First-principles data

formula	symmetry	case	method	remark	result
Ta2N	P-31m	Ca migration by the vacancy mechanism, on Ta's site, paired with a vacancy of Ta	optB86b-vdW on r²SCAN geometries	not checked against measurements; activation energies built on it missed their lab check	activation energy for migration within the (001) plane 3.78 eV; Em (3D), upper bound 4.29 eV; energy of the highest solute–vacancy exchange transition state above the lowest-energy solute–vacancy pair 2.05 eV
In-Ga-Zn oxide (amorphous, 1:3:2 metal atomic ratio)	-	Zn atom (bonded to 4 O; 2.52 Å from the defect) at an O vacancy holding two H (charge +2; as one H on metal and a hydroxyl; the missing O was bonded to 2 Ga and 2 Zn; nearest metals Zn at 1.5 Å, Ga at 1.9 Å, Zn at 2.2 Å, Ga at 2.3 Å and Ga at 3.3 Å)	r²SCAN	not checked against measurements; a learned potential made the glass; without the cell's charged background, about 0.2 eV higher per unit of positive charge; with the core hole its sign may differ	initial-state ΔBE(Zn 1s) vs. the Zn mean in the defect-free film 0.41 eV; change in the atom's initial-state Zn 1s binding energy on introducing the defect 0.23 eV
diamond-cubic Ge	Fd-3m	C on Ge's site next to a vacancy of Ge, at the measured lattice, charge -3, spin 1/2, about Cs symmetry, nucleus: Ge with 4 Ge at 2.45 Å, 6.43 Å from the atom with the most spin, mean of 3 alike	HSE06	-	net unpaired spin inside the atomic Voronoi polyhedron 0.008 electrons; l = 0 projected spin population in the atom's PAW sphere 0.001 electrons; net p-electron spin within the atom's projector augmented-wave sphere 0.005 electrons
a-InZnO (In:Zn = 1:3)	-	O atom (bonded to 4 Zn; 3.01 Å from the defect) at interstitial H (charge -1; as H on metal; nearest metals Zn at 1.6 Å, Zn at 1.9 Å, In at 2.2 Å, Zn at 3.0 Å and Zn at 3.1 Å)	r²SCAN	not checked against measurements; a learned potential made the glass; usually not the lowest form at this charge; without the cell's charged background, about 0.2 eV higher per unit of positive charge; with the core hole its sign may differ	initial-state ΔBE(O 1s) vs. the O mean in the defect-free film 0.03 eV; change in the atom's initial-state O 1s binding energy on introducing the defect -0.05 eV
fluorinated monoclinic HfO2(-111), with 18.3 F per nm²	-	N atom (bonded to 2 C and Hf; one of 3 alike) of intact adsorbed Hf(NEtMe)4, coverage 0.76 per nm²	r²SCAN ΔSCF on r²SCAN+rVV10 geometries	its lab check passed, but had no case like this; the surface is metastable, as it has a lower form; a bond of the surface opens	N 1s BE (vs. E_vac of the adsorbate-free surface, one-point calibration to experiment) 403.71 eV
attack of aqueous F⁻, accompanied by NH4⁺, on SiGe (modeled by the GeH(OH)2-SiH3 cluster) with rupture of the Ge–Si bond	-	explicit solvation by 3 extra waters, 1 molar etchant in preassociated form, associative channel	ωB97M-V/SMD//B3LYP-D4	this method missed its lab check; the change with temperature is unreliable; ωB97M-V's barriers for Ge and SiGe are far above those from measured etch rates	effective activation Gibbs energy at 80 °C (maximum rise above the lowest preceding minimum, reactants included) 148.1 kJ mol⁻¹; log10 of the reaction rate per bond in 1/s from the Eyring equation at 80 °C with the preassociated etchant complex at 1 M -9.0
amorphous InGaZnO4 with 6.9 OH per nm²	-	band of the O-H stretch of hydrogen-bonded OH bonded to Ga and In (one mode per cell) at the reacting site after the step O-H* + TiCl4 → O-TiCl3* + HCl, 1.2 nm² cell	PBEsol	such values missed their lab check in r2SCAN+rVV10; one small patch, and a learned potential made the glass; the product may have lower forms	harmonic frequency ω 3430 cm-1
Ni(CH2CHCH2)2(ads) → Ni(CH2CHCH2)(CH2CHCH)(ads) + H(ads) on Si-terminated NiSi2(111), CH2CHCH2-precovered at 5.2 nm⁻²	-	slab cell with a surface area of 1.15 nm²	rev-vdW-DF2	this method missed its lab check on clean surfaces' barriers; the layer has a lower arrangement that the search missed; the layer rearranges into a higher form than its reference, and a lower one may exist; the search may have missed a lower arrangement of the layer; it binds differently on the clean surface	transition-state energy relative to that on the clean surface, both referenced to the gas phase 2.77 eV
zinc-blende Si0.5Ge0.5	-	P_Ge–B_Ge complex, an ordered alloy, charge 0, Cs symmetry, local vibrational mode: the 2nd highest of 10	PBEsol at r²SCAN's lattice	-	harmonic vibrational frequency (64-site supercell, single k-point) 605 cm-1
β-gallia	C2/m	Sn_Ga–C_O complex, charge 0, spin 1/2, on the Ga site with 6 O at a mean 2.00 Å and the O site with 3 Ga at a mean 1.87 Å, about Cs symmetry, nucleus: O with 4 Ga at 1.89 to 2.09 Å, 2.98 Å from the atom with the most spin, mean of 2 alike	PBEsol on HSE06 geometries	this charge is never the stable one	isotropic ¹⁷O hyperfine constant A_iso -4.35 MHz; ¹⁷O dipolar hyperfine coupling T (A∥ = a_iso + 2T) -1.47 MHz; CQ(¹⁷O) -1.61 MHz; net unpaired spin inside the atomic Voronoi polyhedron 0.008 electrons
P adatom on bare TaC(100)	-	-	rev-vdW-DF2	not checked against measurements	energy change on adsorbing an isolated atom on the surface (negative if bound) -4.302 eV
Si–O bond cleavage in Si(OSiH3)(OH)2-OSiH3 (a cluster model of SiO2) by HF2⁻ in aqueous solution	-	no explicit water beyond the model, etchant concentration 1 mol·L⁻¹, associative mechanism	ωB97M-V/SMD//B3LYP-D4	this method missed its lab check; with so few waters the barrier may be far off	ΔE‡_elec(gas) contribution to ΔG‡ (25 °C) 27.2 kJ mol⁻¹; continuum solvation contribution to ΔG‡ at 25 °C -3.7 kJ mol⁻¹; ΔZPVE term in ΔG‡ (25 °C) 5.2 kJ mol⁻¹; thermal enthalpy correction to ΔG‡ (excluding ZPE) at 25 °C -3.9 kJ mol⁻¹; entropic barrier −TΔS‡ at 25 °C 11.9 kJ mol⁻¹
manganese at the Σ3 (111) coherent twin boundary with a [1-10] tilt axis in fcc iridium	-	sitting substitutionally on Ir positions, solute excess counted as 3.12 solute atoms per nm²	LDA	-	magnetic moment at the Mn solute site 2.26 Bohr magnetons
clean GaAs(001) with the β2(2×4) reconstruction	-	reaction PH2C(CH3)3(g) → PHC(CH3)3* + H* (dissociative adsorption) at the two atoms of one dimer (bare As and bare As), top dimer, 2.55 nm² surface cell	rev-vdW-DF2//r²SCAN+rVV10	r2SCAN+rVV10 missed its lab check on barriers; the adsorbed state is at another site	surface reaction barrier from the adsorbed reactant, E_act 1.58 eV
entrance-channel complex for gas-phase formation of Ta(GeH2Cl)Cl4 from TaCl5 and GeH2 by insertion	-	multiplicity = 1	ωB97M-V//ωB97X-D3(BJ)	not checked against measurements	enthalpy minus the summed enthalpies of the isolated reactants, all at 298 K -103.6 kJ mol⁻¹
hexagonal boron nitride	-	Si_B–Si_B complex, at the measured lattice, charge +1, spin 1/2, about C1 symmetry, nucleus: Si with 3 N at 1.69 to 1.71 Å, part of the defect and with the most spin	HSE06	the isotropic part lacks core polarization	eigenvalue of A(²⁹Si) closest to zero -808 MHz; ²⁹Si A-tensor principal component of second-largest magnitude -809 MHz; largest-magnitude principal component of A(²⁹Si) -994 MHz